Computed values

r²SCAN+rVV10, harmonic predicts that Ag<sub>2</sub>S [Cmcm, orthorhombic] has a one-dimensional root-mean-square displacement of silver at 298 K from dispersion-corrected r2SCAN of 0.2026 Å.